Computed values

Hf3Ti3C4 [P3m1] was studied in WC, where its energy of formation equals -0.79 eV/atom.